Simulation summary

HSE06 on r2SCAN geometries run on low-density amorphous InGaZnO4 (5.24 g/cm³), Ga atom (bonded to 4 O; 2.70 Å from the defect) at an O vacancy holding one H (charge +1; as H on metal; the missing O was bonded to 2 Ga and 1 Zn; nearest metals Ga at 1.8 Å, Zn at 2.0 Å, Ga at 2.7 Å, Zn at 3.1 Å and Zn at 3.6 Å) (remark: such values missed their lab check; a learned potential made the glass) finished: C_Q(⁷¹Ga) = 32.3 MHz
r2SCAN on HSE06 geometries run on 4H-SiC in P63mc, Mn on Si's site, 4H polytype, charge +1, spin 1, on the hexagonal site of Si, about C3v symmetry, nucleus: C with 4 Si at 1.88 to 1.89 Å, 3.62 Å from the atom with the most spin, mean of 3 alike (remark: may be spin-contaminated) finished: ∫(ρ↑ − ρ↓) dV over the atom's Voronoi cell = 0.000 electrons